{"formula": "BaIn₂P₂", "sg": "P2₁/m, No. 11", "xc": "HSE06 hybrid DFT", "calculated bandgap energy [eV]": 0.9}
{"formula": "MgCr₃(SO₄)₆", "sg": "R3, No. 146", "xc": "r2SCAN+U", "volume per atom [Å³ per atom]": 12}